First-principles data

According to optB88-vdW//rev-vdW-DF2, the decomposition CH3C* → CH2C* + H* over Ni-terminated δ-Ni2Si(100), indexed with b < a < c (remark: the same calculation in rev-vdW-DF2 missed its lab check) has a forward activation barrier from the adsorbed reactant of 0.47 eV.
According to r2SCAN+rVV10//rev-vdW-DF2, the dissociation of adsorbed AlHCl into adsorbed AlH and Cl on Ni(111) (remark: the same calculation in rev-vdW-DF2 missed its lab check) has a forward activation barrier from the adsorbed reactant of 0.04 eV.
According to RPBE//rev-vdW-DF2, the reaction CH3OH* → CH3O* + H* on Ru/Si-terminated CsCl-type RuSi(110) has a forward activation barrier from the adsorbed reactant of 0.75 eV and an E_TS relative to the gas-phase reactant of 0.73 eV.
At the r2SCAN+rVV10//rev-vdW-DF2 level, the bond-breaking step that turns adsorbed CH3C(O)CHC(CH2)O into adsorbed CH3C(O)CHCCH2 plus oxygen adatom on Al/Ir-terminated IrAl(110) (remark: the same calculation in rev-vdW-DF2 missed its lab check) shows a forward activation barrier from the adsorbed reactant of 1.06 eV.
At the r2SCAN+rVV10//rev-vdW-DF2 level, the reaction Ru(dmbd)(CO)2* → Ru(dmbd)(CO)* + CO* on Ru(10-15) (dmbd: 2,3-dimethylbutadiene) (remark: the same calculation in rev-vdW-DF2 missed its lab check; a bond is so stretched that an adsorbate may be little more than its pieces; the barrier may be far too high, as the path may not begin at the reactant's lowest pose; the path may not begin at the reactant's pose) shows a forward activation barrier from the adsorbed reactant of 0.55 eV.
At the r2SCAN+rVV10//rev-vdW-DF2 level, AlH3F_ads → AlH2F_ads + H_ads on aluminum-terminated RuAl(100) (remark: the same calculation in rev-vdW-DF2 missed its lab check) shows a forward activation barrier from the adsorbed reactant of 1.16 eV.
At the RPBE//rev-vdW-DF2 level, the reaction CH2CCH2* → CH2CCH* + H* on Al-terminated θ-CuAl2(001) (remark: the surface itself rearranges) shows a forward activation barrier from the adsorbed reactant of 1.38 eV and an E_TS relative to the gas-phase reactant of -0.05 eV.
According to r2SCAN+rVV10//rev-vdW-DF2, the decomposition CH3CHCH* → CH2CHCH* + H* over MnP-structured RhSi (011), Si termination, axes b < a < c (remark: the same calculation in rev-vdW-DF2 missed its lab check) has a forward activation barrier from the adsorbed reactant of 0.97 eV.
According to optB88-vdW//rev-vdW-DF2, the bond-breaking step that turns adsorbed CH3CH into adsorbed CH2CH plus hydrogen adatom on Al/Sc-terminated Al3Sc(111) (remark: the same calculation in rev-vdW-DF2 missed its lab check) has a forward activation barrier from the adsorbed reactant of 1.11 eV.
At the RPBE//rev-vdW-DF2 level, the reaction SiH4* → SiH3* + H* on Mo(110) precovered with 8.0 O per nm² (1.12 nm² cell) (remark: the layer rearranges into a higher form than its reference, and a lower one may exist; an adsorbed state may be short-lived; it may split as it lands; the top lies below the separated reactants or products) shows a forward activation barrier from the adsorbed reactant of 0.02 eV.
At the optB88-vdW//rev-vdW-DF2 level, SiClN(CH3)2_ads → SiN(CH3)2_ads + Cl_ads on silicon-terminated TiSi2(111) with the C54 structure (remark: the same calculation in rev-vdW-DF2 missed its lab check) shows a forward activation barrier from the adsorbed reactant of 0.57 eV.
At the r2SCAN+rVV10//rev-vdW-DF2 level, bond scission in SiBr2Cl2* yielding SiBr2Cl* + Cl* on hexagonal MoSi2(10-11) terminated by Si atoms (remark: the same calculation in rev-vdW-DF2 missed its lab check) shows a forward activation barrier from the adsorbed reactant of 0.88 eV and an E_TS relative to the gas-phase reactant of 0.37 eV.
According to rev-vdW-DF2, the loss of fluorine from Al(CH3CH(CH2)CH3)3F* to form Al(CH3CH(CH2)CH3)3* and F* on aluminum-terminated Al3Ta(110) (remark: this method missed its lab check) has a forward activation barrier from the adsorbed reactant of 0.99 eV.
According to RPBE//rev-vdW-DF2, Al(N(CH3)2)2(ad) → Al(N(CH3)2)(ad) + N(CH3)2(ad) on CoAl(110) (Al/Co-terminated) has a forward activation barrier from the adsorbed reactant of 0.51 eV.
At the rev-vdW-DF2 level, the reaction CF3C(O)CC(O)CF(O)O* → CF3C(O)CC(O)CFO* + O* on Cu(111) (remark: this method missed its lab check) shows a forward activation barrier from the adsorbed reactant of 0.35 eV.
According to RPBE//rev-vdW-DF2, the reaction CCH2CHC* → CCHCHC* + H* on Rh(211) has a forward activation barrier from the adsorbed reactant of 0.75 eV.